Simulation summary

crystal	symmetry	functional	result
BaHfTe3	Pnma	r2SCAN+rVV10	calculated band gap 0.17 eV
K4O21Te2U5	P-1	r²SCAN	electron density of states mass 27 m_e; effective density of conduction states at 300 K 3.6e+21 per cm³; distance to the next conduction band 0.00 eV; hole mass 5.4 m_e; hole density of states mass 4.6 m_e; effective density of valence states at 300 K 2.5e+20 per cm³
Mg2FeTa2O8	C2/c	HSE06	calculated band gap 3.18 eV
strontium tin oxide	Cmcm	r2SCAN shifted to the HSE06 gap	refractive index at 589 nm (along a) 1.99; refractive index at 589 nm (along b) 1.95; refractive index at 589 nm (along c) 1.93
diyttrium trisulfide	R-3c	r2SCAN+rVV10	bulk over shear modulus 2.79; longitudinal sound speed 5.64 km/s; transverse sound speed 2.78 km/s; mean sound speed 3.12 km/s; Debye temperature 317 K; minimum lattice thermal conductivity 0.73 W/(m K)
CaLa2O6Ti	R-3	r²SCAN	shear modulus 50.4 GPa; Young's modulus 134 GPa; Poisson ratio 0.33; density 5.64 g/cm³; hydrostatic bulk modulus 130 GPa; universal anisotropy index 2.3
ClFeO2Sb	P1	r2SCAN+U+rVV10	electrons per atom (filled shells, O 2p) 5.1; band centre from the valence band top (filled shells, O 2p) -4.29 eV; electrons per atom (filled shells, Cl 3p) 5.6; band centre from the valence band top (filled shells, Cl 3p) -3.29 eV
Ni2HfSb	P63/mmc	r²SCAN	wavelength (dip in reflectance) 660 nm; reflectance (dip in reflectance) 45 %